Q: What does r2SCAN give for an O atom (bonded to 2 In and 2 Zn; 2.98 Å from the defect) at interstitial H (charge -1; as a hydroxyl; nearest metals Zn at 2.7 Å, In at 2.8 Å, Ga at 2.8 Å, In at 3.0 Å and Zn at 3.1 Å) in amorphous InGaZnO4 of low density (5.24 g/cm³) (remark: not checked against measurements; a learned potential made the glass; metals trap two of the electrons, and in HSE06 such forms are almost never as stable as charge +1; includes a lasting rearrangement of the glass; without the cell's charged background, about 0.2 eV higher per unit of positive charge; with the core hole its sign may differ)?
A: The initial-state chemical shift of the O 1s binding energy from its mean in the defect-free film is 0.24 eV and the initial-state chemical shift of the O 1s XPS binding energy from the same atom's defect-free value is -0.25 eV.